Simulation summary

amorphous InGaZnO4 of low density (4.75 g/cm³), O atom (bonded to 1 In, 1 Ga and 1 Zn; 3.51 Å from the defect) at an O vacancy (charge 0; the missing O was bonded to 1 In and 2 Ga; nearest metals Ga at 1.5 Å, In at 1.9 Å, Ga at 2.7 Å, Zn at 3.2 Å and Zn at 3.3 Å) / r2SCAN (remark: not checked against measurements; a learned potential made the glass; with the core hole its sign may differ) / initial-state contribution to the O 1s binding energy shift from the average over O atoms in the defect-free film -0.32 eV / defect-induced initial-state shift in the O 1s binding energy of the same atom -0.32 eV